1. NaSr6Ni4O15 (R32): r²SCAN volume 12.5 Å³ per atom
2. (112̄0) LiBeVO₄ surface (R3): r²SCAN surface energy 0.73 J/m²